Calculated properties

At the r2SCAN level, the (10-10) facet of Mo3CP2 [R32] (9.4 Å thick) shows an electronic density of states near the Fermi level (within about 0.2 eV) of 0.493 states/eV per atom.
At the PBEsol level, the (10-10) surface of NiAs-type MoN [P63/mmc] (10.0 Å film) shows an electronic density of states near the Fermi level (within about 0.2 eV) of 0.754 states/eV per atom.
According to r2SCAN, the (10-10) facet of Au2CuSn3 [P-3m1] (3.7 Å thick) (remark: doubtful) has an electronic density of states near the Fermi level (within about 0.2 eV) of 0.574 states/eV per atom.
According to PBE, the (11-20) facet of Nb2CN [P3m1] (8.1 Å thick) has an electronic density of states near the Fermi level (within about 0.2 eV) of 0.523 states/eV per atom.
At the r2SCAN level, the (100) facet of LaIrGe3 [I4mm] (6.6 Å thick) (remark: doubtful) shows an electronic density of states near the Fermi level (within about 0.2 eV) of 0.310 states/eV per atom.
According to LDA, the (111) facet of NaTl-type LiZn (7.0 Å thick) (remark: doubtful) has an electronic density of states near the Fermi level (within about 0.2 eV) of 0.352 states/eV per atom.
According to PBE, RuCu [R-3m] has an electronic density of states near the Fermi level (within about 0.2 eV) of 1.090 states/eV per atom and a mean Fermi velocity ⟨v_F⟩ of 4.088 10⁵ m/s.
At the PBE level, the (110) surface of Nb2Cr2CN [P4mm] (6.4 Å film) (remark: doubtful) shows an electronic density of states near the Fermi level (within about 0.2 eV) of 0.622 states/eV per atom.
At the LDA level, the (0001) facet of C40 TaSi2 [P6222] (11.0 Å thick) shows an electronic density of states near the Fermi level (within about 0.2 eV) of 0.733 states/eV per atom.
At the PBE level, ZrSnSe4 [P2/m] shows an electronic density of states near the Fermi level (within about 0.2 eV) of 0.249 states/eV per atom.
According to PBE+D3(BJ), a two-dimensional crystal of NbWSe4 [Cm] (N = 3 layers) has an electronic density of states near the Fermi level (within about 0.2 eV) of 0.507 states/eV per atom.
According to PBEsol, the (311) facet of Rh (12.5 Å thick) has an electronic density of states near the Fermi level (within about 0.2 eV) of 1.504 states/eV per atom.
According to PBE+rVV10L, a two-dimensional crystal of B2CTe [P3m1] (N = 5 layers) (remark: doubtful: differences from other cells or methods may come from unequal k-meshes, smearings or other settings) has an electronic density of states near the Fermi level (within about 0.2 eV) of 0.262 states/eV per atom.
According to PBEsol, a (110)-oriented film of AuGaAl (thickness ~11 Å, In replacing the outermost Al atoms) has an electronic density of states near the Fermi level (within about 0.2 eV) of 0.330 states/eV per atom.
According to LDA, the (110) facet of RuFeCoSi [F-43m] (4.0 Å thick) has an electronic density of states near the Fermi level (within about 0.2 eV) of 0.890 states/eV per atom, a near-E_F spin polarization of -13.30 % and a largest on-site spin moment of 2.598 Bohr magnetons.
At the PW91 level, RuRh [R-3m] shows an electronic density of states near the Fermi level (within about 0.2 eV) of 0.990 states/eV per atom and a mean Fermi velocity ⟨v_F⟩ of 6.253 10⁵ m/s.
According to LDA, the (110) facet of Fe2CoAu [Pmmm] (6.5 Å thick) has an electronic density of states near the Fermi level (within about 0.2 eV) of 1.090 states/eV per atom and a largest on-site spin moment of 2.812 Bohr magnetons.
At the PBEsol level, the (010) facet of PtAu3 [C2/m] (8.5 Å thick) shows an electronic density of states near the Fermi level (within about 0.2 eV) of 0.479 states/eV per atom.
At the LDA level, 2H-TaS2 shows an electronic density of states near the Fermi level (within about 0.2 eV) of 0.761 states/eV per atom.
At the PBE level, the (111) surface of Ag [Fm-3m] (4.7 Å film) (remark: doubtful) shows an electronic density of states near the Fermi level (within about 0.2 eV) of 0.289 states/eV per atom.
At the PBEsol level, NiTi [P21/m] shows an electronic density of states near the Fermi level (within about 0.2 eV) of 0.712 states/eV per atom and a mean Fermi velocity ⟨v_F⟩ of 1.994 10⁵ m/s.
According to PBEsol, the (110) facet of NiAg2Al5 [Pmm2] (4.7 Å thick) has an electronic density of states near the Fermi level (within about 0.2 eV) of 0.353 states/eV per atom.
At the r2SCAN level, the (110) facet of NiRu [P4/mmm] (9.0 Å thick) shows an electronic density of states near the Fermi level (within about 0.2 eV) of 1.407 states/eV per atom.
At the r2SCAN level, the (010) surface of Hf4ZrN5 [Immm] (4.5 Å film) shows an electronic density of states near the Fermi level (within about 0.2 eV) of 0.466 states/eV per atom.
At the MS2 level, the (100) facet of AgCuPdSn [Pmn21] (9.0 Å thick) shows an electronic density of states near the Fermi level (within about 0.2 eV) of 0.378 states/eV per atom.
According to PBE, the (001) facet of bcc Fe (4.3 Å thick) has an electronic density of states near the Fermi level (within about 0.2 eV) of 1.225 states/eV per atom, a near-E_F spin polarization of -69.73 % and a largest on-site spin moment of 2.927 Bohr magnetons.
According to RPBE, the (100) facet of TiSe [Pnma] (12.8 Å thick) (remark: doubtful: the cells may differ in a second way, such as a distortion that only some of them made, so their differences needn't come from the stated change) has an electronic density of states near the Fermi level (within about 0.2 eV) of 0.916 states/eV per atom.
According to PBEsol, the (100) surface of CoNiB2 [Pmn21] (4.5 Å film) has an electronic density of states near the Fermi level (within about 0.2 eV) of 0.633 states/eV per atom.
According to PBE, CrFeB8 [P2/m] (remark: doubtful) has an electronic density of states near the Fermi level (within about 0.2 eV) of 0.188 states/eV per atom.
At the PBE+D3(BJ) level, TaMoSe4 [Cm] shows an electronic density of states near the Fermi level (within about 0.2 eV) of 0.531 states/eV per atom.
According to LDA, ZrVAs2Cl2 [Pm] has an electronic density of states near the Fermi level (within about 0.2 eV) of 0.655 states/eV per atom, a near-E_F spin polarization of 33.51 % and a largest on-site spin moment of 0.620 Bohr magnetons.
According to PBE, the (010) facet of PtNi2Al3 [Cmmm] (12.3 Å thick) has an electronic density of states near the Fermi level (within about 0.2 eV) of 0.400 states/eV per atom.